| formula | symmetry | system | functional | E_form (E_F at midgap) [eV] |
|---|---|---|---|---|
| DyBi2O4I | P4/mmm | Fe on Dy's site, in the growth that favours it most | r²SCAN with HSE06 band edges | 1.84 |